Calculated properties

- Mg2STe [No. 156], +0.75% equibiaxial strain in (0001): PET-OMAD-S (machine-learned potential) (remark: without LO-TO splitting) top zone-centre optical mode 335 cm^-1
- CaFe2Si2 [I4/mmm], -2% uniaxial strain along [100]: PBEsol (remark: without LO-TO splitting) top zone-centre optical mode 420 cm^-1
- lead germanide Pb3Ge7 [No. 160]: PBEsol (remark: without LO-TO splitting) top zone-centre optical mode 280 cm^-1
- HfTiAl6 [P4/mmm]: PBEsol (remark: without LO-TO splitting) top zone-centre optical mode 338 cm^-1
- barium manganese rhodium phosphide BaMnRhP2 [No. 119]: AM05 (remark: without LO-TO splitting) top zone-centre optical mode 405 cm^-1
- monoclinic hafnium molybdate [No. 15]: HSE06 (remark: without LO-TO splitting) top zone-centre optical mode 1073 cm^-1
- yttrium silver phosphide YAgP [No. 187]: HISS (remark: without LO-TO splitting) top zone-centre optical mode 318 cm^-1
- Hg2Zn3S2Te3 [R3m], +0.5% biaxial strain in the (10-10) plane: Stillinger-Weber (force field) (remark: without LO-TO splitting) top zone-centre optical mode 400 cm^-1
- cesium yttrium oxide CsYO2 [No. 166]: PET-MAD-S 1.6 (machine-learned potential) (remark: without LO-TO splitting) top zone-centre optical mode 452 cm^-1
- Fe3Ga intermetallic [No. 71], uniaxially strained by -1% along [010]: HSE06 (remark: without LO-TO splitting) top zone-centre optical mode 269 cm^-1
- InGaBAlAs4 [Pm]: PET-OMAD-S (machine-learned potential) (remark: without LO-TO splitting) top zone-centre optical mode 546 cm^-1
- Au2GeSe2Te [No. 44]: PBEsol (remark: without LO-TO splitting) top zone-centre optical mode 243 cm^-1